| crystal | system | functional | remark | result |
|---|---|---|---|---|
| CH$_{3}$N(C)CH* on W(110) | - | r2SCAN+rVV10//rev-vdW-DF2 | the same calculation in rev-vdW-DF2 missed its lab check | formation energy (gas-phase references: CH$_{4}$, NH$_{3}$, H$_{2}$) 2.55 eV |
| single O$_{2}$ molecule in an interstitial position in low-density (5.24 g/cm³) amorphous InGaZnO$_{4}$ | referenced to O$_{2}$ gas with the Fermi level at the bottom of the conduction band, in the configuration beside a void that for defect charge 0 is triplet O$_{2}$, one oxygen atom bonded to no metal and the other to zinc at 2.40 Å | r2SCAN | a learned potential made the glass; not checked against measurements, and a related check on crystals missed; without dispersion; one site in one model | energy of formation for charge state 0 -0.16 eV; energy of formation for charge state -1 -0.45 eV; energy of formation for charge state -2 -0.54 eV |
| CH$_{2}$C(C)CH$_{2}$* on Ru(10-11) | - | optB88-vdW//rev-vdW-DF2 | the same calculation in rev-vdW-DF2 missed its lab check | formation energy w.r.t. CH$_{4}$(g) + H$_{2}$(g) 2.83 eV |
| AlFI$_{3}$* on Al-terminated Al$_{3}$Ti(110) | - | RPBE//rev-vdW-DF2 | the same calculation in rev-vdW-DF2 missed its lab check | ΔE$_{form}$ (ref. Al(s), HF(g), HI(g), H$_{2}$(g)) -5.02 eV |
| HCOO adsorbed on Mo(110) precovered with 10.7 F per nm² | 1.12 nm² cell | rev-vdW-DF2 | this method missed its lab check on clean surfaces; the layer rearranges into a higher form than its reference, and a lower one may exist; the layer has a lower arrangement that the search missed | formation energy (gas-phase references: H$_{2}$O, CH$_{4}$, H$_{2}$) 0.10 eV; change in adsorbate binding energy from the clean surface (positive = weakened, negative = strengthened) 0.26 eV |
| nitrogen substituting for oxygen in amorphous indium gallium zinc oxide (In:Ga:Zn = 2:1:1) | original site bonds O–Ga 1.84 Å, O–Zn 1.86 Å, O–In 2.14 Å, E$_{F}$ = E$_{CBM}$, chemical potentials from ½N$_{2}$ and ½O$_{2}$ | HISS | a learned potential made the glass; not checked against measurements, and a related check on crystals missed; a single hole may be bound too weakly; one site in one model | energy of formation for charge state 0 4.67 eV |
| nitrogen substituting for oxygen in amorphous indium gallium zinc oxide (In:Ga:Zn = 4:1:1) | O site, pre-defect bonds to In of 2.08/2.12/2.13 Å, E$_{F}$ = E$_{C}$, vs. ½N$_{2}$ and ½O$_{2}$ | DD-PBE0 | a learned potential made the glass; not checked against measurements, and a related check on crystals missed; a single hole may be bound too weakly; one site in one model | energy of formation for charge state 0 4.40 eV |
| Al(CH3CH(CH2)CH3)(Me-amd) adsorbed on Al/Ir-terminated IrAl(110) | Me-amd: N,N'-dimethylacetamidinate | RPBE//rev-vdW-DF2 | the same calculation in rev-vdW-DF2 missed its lab check | ΔE$_{form}$ (ref. Al(s), CH$_{4}$(g), NH$_{3}$(g), H$_{2}$(g)) 6.75 eV |
| CH adsorbed on Ir(111) already carrying 5.8 O adatoms per square nanometre | lateral cell area: 1.03 nm² | r2SCAN+rVV10//rev-vdW-DF2 | the same calculation in rev-vdW-DF2 missed its lab check on clean surfaces | formation energy w.r.t. CH$_{4}$(g) + H$_{2}$(g) 0.89 eV; change in adsorbate binding energy from the clean surface (positive = weakened, negative = strengthened) 0.48 eV |
| fluorine substituting for oxygen in amorphous indium gallium zinc oxide (In:Ga:Zn = 2:2:1) | on a fourfold O site with Zn (1.98, 1.99 Å) and In (2.13, 2.33 Å) neighbors in the pristine host, Fermi energy at the conduction band edge, with respect to ½F$_{2}$ and ½O$_{2}$ | HSE06 (relaxed in HSE06) | a learned potential made the glass; not checked against measurements; one site in one model | energy of formation for charge state +1 -0.99 eV; energy of formation for charge state -1 -0.43 eV |
| SiH$_{2}$F* on Si-terminated CoSi$_{2}$(111) | - | r2SCAN+rVV10//rev-vdW-DF2 | the same calculation in rev-vdW-DF2 missed its lab check | formation energy (gas-phase references: HF, SiH$_{4}$, H$_{2}$) -2.19 eV |
| N$_{2}$ interstitial in amorphous In-Ga oxide with a cation ratio of In:Ga = 2:1 | at a site beside a void where it rests at charge 0 as an N2 molecule, with N bonded to Ga at 2.32 Å, and N bonded to In at 2.41 Å, Fermi level at the conduction band minimum, against N2 gas | HISS | a learned potential made the glass; not checked against measurements; without dispersion; one site in one model | energy of formation for charge state 0 2.05 eV |